First-principles data

Formula & Space group & Case & Functional & Remark & Result \\
\hline
Al$_{3}$PtLa$_{3}$Ge$_{2}$ & P$\bar{6}$2m, hexagonal & - & DFT-r2SCAN & - & electric field gradient V$_{zz}$ at Pt -0.69 ×10²¹ V/m²; Pt quadrupolar asymmetry parameter η$_{Q}$ 0.00 \\
Sb$_{2}$S$_{3}$ & C2/m, monoclinic & - & r²SCAN + SOC & The undoped crystal's own electrons and holes change the coefficient by 10 μV/K or more up to 10¹⁸ per cm³ at 900 K, and the second set's often at heavier doping and lower temperature too. Those values hang on the gap, and on giving electrons and holes the same relaxation time. r2SCAN usually makes a gap too narrow. HSE06 gives these bands a gap of 1.69 eV & intrinsic S at 600 K -569 μV/K \\
IrRh$_{2}$V & Ama2, orthorhombic & - & DFT-r2SCAN & - & magnitude of the Ir quadrupole coupling constant 172 MHz; highest NQR transition frequency for Ir 90.3 MHz \\
MgZrIrPt & I-4m2 & - & DFT-r2SCAN & - & electric field gradient V$_{zz}$ at Pt 7.10 ×10²¹ V/m²; Pt quadrupolar asymmetry parameter η$_{Q}$ 0.00 \\
Ti$_{0.9}$Sc$_{0.1}$O$_{1.95}$/MoTe$_{2}$ monolayer stack & - & - & r²SCAN with hybrid band edges & a learned potential made the glass; this method failed its lab check & CBO (insulator relative to the semiconductor) 0.101 eV \\
BeCd$_{2}$O$_{3}$ & Cmc2$_{1}$, orthorhombic & Cl$_\text{O}$, 8b position, fractional coordinates 0.14, 0.19, 0.55, optimal growth conditions for forming the defect & r²SCAN with HSE06 band edges & further charges may be stable & defect formation energy at mid-gap -0.05 eV \\
ZnPt$_{2}$La & R$\bar{3}$m, rhombohedral & - & DFT-r2SCAN & - & electric field gradient V$_{zz}$ at Pt 17.7 ×10²¹ V/m²; Pt quadrupolar asymmetry parameter η$_{Q}$ 0.00 \\
Al$_{3}$Y$_{6}$O & Cmc2$_{1}$, orthorhombic & - & DFT-r2SCAN & - & N(E$_{F}$) 0.59 per eV per atom; γ$_{band}$ 14.0 mJ/(mol K²) \\
C$_{13}$H$_{16}$AuCl$_{3}$N$_{2}$ & P$\bar{1}$, triclinic & - & r²SCAN+rVV10 & - & electric field gradient V$_{zz}$ at Au -61.9 ×10²¹ V/m²; Au quadrupolar asymmetry parameter η$_{Q}$ 0.03; magnitude of the Au quadrupole coupling constant 819 MHz; highest NQR transition frequency for Au 410 MHz \\
Ag5Au2Te4 & C2/m & 197Au Mössbauer spectrum & r²SCAN+rVV10 & - & gold quadrupole splitting Δ 2.83 mm/s; electric field gradient V$_{zz}$ at Au 26.6 ×10²¹ V/m²; Au quadrupolar asymmetry parameter η$_{Q}$ 0.08 \\
La2Cu2O2TeS & P4mm & Mn on Cu's site, in the growth that favours it most & r²SCAN with HSE06 band edges & - & defect formation energy at mid-gap 1.15 eV \\
C$_{14}$H$_{16}$O$_{3}$ & P2$_{1}$/m, monoclinic & - & r²SCAN+rVV10 shifted to the HSE06 gap & - & constringence 6.1 \\
Ag$_{4}$SO$_{4}$Te & P2$_{1}$3, cubic & - & HSE06 + SOC & - & intrinsic Seebeck coefficient at 900 K with DOS scattering -926 μV/K \\
AgMn(SeO4)2 & C2/m & - & r²SCAN + SOC & - & MCA constant 0.064 MJ/m³; MAE 0.064 meV per magnetic atom \\
Sc4GeSiN2 & P-6m2 & - & DFT-r2SCAN & - & VLT (10 nm film) 28 % \\
In$_{2}$PdIrSr & P4/nmm, tetragonal & - & DFT-r2SCAN & - & magnitude of the Ir quadrupole coupling constant 164 MHz; highest NQR transition frequency for Ir 82.1 MHz \\
Cu(O2)F2 & C2/m & - & r²SCAN+rVV10 & - & electron effective mass m* (in-plane) 13 m₀; electron effective mass m$_{n}$* (density of states) 20 m₀; effective DOS N$_{c}$ (T = 300 K) 2.3e+21 cm^-3; energy separation to the next conduction band of the same spin 0.00 eV; energy separation to the opposite-spin conduction band minimum 1.55 eV; hole effective mass 12 m₀ \\
Au$_{2}$SrF$_{8}$ & Pnnm, orthorhombic & - & DFT-r2SCAN & - & magnitude of the Au quadrupole coupling constant 249 MHz; highest NQR transition frequency for Au 126 MHz \\
Wadsley–Roth Nb$_{9}$O$_{25}$P & I$\bar{4}$, tetragonal & W$_\text{Nb}$, at (0, 0, 0) on Wyckoff site 2a, growth optimized to form this defect & r²SCAN with HSE06 band edges & By its imaginary polar vibration the perfect crystal would distort at 0 K, and these numbers are for the undistorted form & E$_{form}$ at the VBM (q = +1) -3.24 eV \\
Ag$_{2}$BaGeSe$_{2}$S$_{2}$ & C2, monoclinic & - & r²SCAN+rVV10 & - & rms displacement of Ge along the a axis at 298 K 0.102 angstrom; rms displacement of Ge along the b axis at 298 K 0.095 angstrom; 298 K rms displacement ⟨u_c²⟩^(1/2) of germanium atoms 0.102 angstrom; rms displacement of Se along the a axis at 298 K 0.125 angstrom; rms displacement of Se along the b axis at 298 K 0.110 angstrom; 298 K rms displacement ⟨u_c²⟩^(1/2) of selenium atoms 0.113 angstrom \\
rhombohedral LaOF & - & O$_\text{F}$, Δμ at the growth limit of lowest defect ΔH$_{f}$ & r²SCAN with HSE06 band edges & - & E$_{form}$ at the VBM (q = 0) 0.94 eV; E$_{form}$ at the VBM (q = -1) 2.17 eV \\
P$_{2}$O$_{5}$(100) deposited on PbSe(110) & - & - & r²SCAN+rVV10 with HSE06 band edges & this method missed its lab check & CBO (film relative to the substrate) 1.18 eV \\
Au$_{4}$Cs$_{5}$F & I4, tetragonal & 197Au Mössbauer effect & DFT-r2SCAN & - & gold quadrupole splitting Δ -0.19 mm/s; electric field gradient V$_{zz}$ at Au -1.59 ×10²¹ V/m²; Au quadrupolar asymmetry parameter η$_{Q}$ 0.87 \\
ordered Ba$_{0.5}$Ca$_{0.5}$CO$_{3}$ & P321, trigonal & F$_\text{O}$, Wyckoff position 6g (0.18, 0.65, 0.18), chemical potential limit giving the lowest defect formation energy & r²SCAN with HSE06 band edges & - & E$_{form}$ at the VBM (q = +1) -0.93 eV \\
V2MnFe & P4/mmm & - & r²SCAN + SOC & - & m$_{L}$(Mn) with spins along the c direction 0.011 Bohr magnetons; m$_{L}$(Fe) with spins along the c direction 0.044 Bohr magnetons; orbital contribution to the Mn magnetic moment with spins oriented along the a axis 0.010 Bohr magnetons; orbital contribution to the Fe magnetic moment with spins oriented along the a axis 0.044 Bohr magnetons \\
Pt$_{2}$MgBaSi$_{2}$ & P$\bar{3}$m1, trigonal & - & DFT-r2SCAN & - & electric field gradient V$_{zz}$ at Pt 16.2 ×10²¹ V/m²; Pt quadrupolar asymmetry parameter η$_{Q}$ 0.00 \\
Ac2GaSi & P21/m & - & DFT-r2SCAN & - & electric field gradient V$_{zz}$ at Ga 4.36 ×10²¹ V/m²; Ga quadrupolar asymmetry parameter η$_{Q}$ 0.95; magnitude of the Ga quadrupole coupling constant 18.0 MHz; highest NQR transition frequency for Ga 10.3 MHz \\
GaAuTe$_{2}$ & Pna2$_{1}$, orthorhombic & 197Au Mössbauer effect & r²SCAN+rVV10 & - & gold quadrupole splitting Δ -0.80 mm/s; electric field gradient V$_{zz}$ at Au -7.13 ×10²¹ V/m²; Au quadrupolar asymmetry parameter η$_{Q}$ 0.63 \\
AgBa$_{2}$SbO$_{6}$ & I4/m, tetragonal & holes & HSE06 + SOC & - & Seebeck coefficient (1e+18 cm⁻³ doping, 900 K) 878 μV/K; Seebeck coefficient (1e+19 cm⁻³ doping, 900 K) 680 μV/K; Seebeck coefficient (1e+20 cm⁻³ doping, 900 K) 482 μV/K; Seebeck coefficient (1e+21 cm⁻³ doping, 900 K) 286 μV/K \\
NH$_{4}$NaPO$_{3}$F·H$_{2}$O & Pc, monoclinic & - & r²SCAN+rVV10 & - & rms displacement of H along the a axis at 298 K 0.189 angstrom; rms displacement of H along the b axis at 298 K 0.194 angstrom; 298 K rms displacement ⟨u_c²⟩^(1/2) of hydrogen atoms 0.186 angstrom; rms displacement of F along the a axis at 298 K 0.110 angstrom; rms displacement of F along the b axis at 298 K 0.172 angstrom; 298 K rms displacement ⟨u_c²⟩^(1/2) of fluorine atoms 0.151 angstrom \\
Y2V2Co15 & R-3m & - & r²SCAN + SOC & - & m$_{L}$(Y) with spins along the c direction -0.024 Bohr magnetons; m$_{L}$(V) with spins along the c direction -0.025 Bohr magnetons; orbital contribution to the Y magnetic moment with spins oriented along the a axis -0.018 Bohr magnetons \\
CaMnTeO6 & P312 & - & r²SCAN+U & - & 298 K rms displacement ⟨u_c²⟩^(1/2) of calcium atoms 0.074 angstrom; rms displacement of Ca perpendicular to c at 298 K 0.086 angstrom; 298 K rms displacement ⟨u_c²⟩^(1/2) of manganese atoms 0.073 angstrom; rms displacement of Mn perpendicular to c at 298 K 0.057 angstrom; 298 K rms displacement ⟨u_c²⟩^(1/2) of tellurium atoms 0.069 angstrom; rms displacement of Te perpendicular to c at 298 K 0.055 angstrom \\